B4AlSbAs4 (Cm) by WC => harmonic mean of the directional hole effective masses 0.240 m_0
HfSi$_{2}$O$_{6}$ (C222), -2.4% biaxial strain parallel to (100), zero out-of-plane strain by PBEsol (remark: doubtful) => harmonic mean of the directional hole effective masses 1.775 m_0